Simulation summary

Ga vacancy near the interface of Si3N4 on the polar faces of Al0.25Ga0.75N, depth 3.2 Å into Al0.25Ga0.75N from interface 1 (metal-face Al0.25Ga0.75N(0001)/Si3N4 interface), bonded to 4 N by r²SCAN (remark: one site in one model; a metastable level in HSE06; the defect moves or rebonds away from this site; includes a wider rearrangement of the stack; the same calculation in HSE06 missed its lab check) → +3/+2 trap level above the Al0.25Ga0.75N valence band edge 0.51 eV
Ga vacancy near the interface of SiO2 on the polar faces of Al0.25Ga0.75N, d = 1.2 Å from interface 2 into Al0.25Ga0.75N, (000-1) N-face of Al0.25Ga0.75N abutting SiO2, NN: 4 N by TASK (remark: one site in one model; one charge is only metastable; the defect moves or rebonds away from this site; includes a wider rearrangement of the stack; not converged with the cell's size; the same calculation in HSE06 missed its lab check) → +4/+3 trap level above the Al0.25Ga0.75N valence band edge -0.01 eV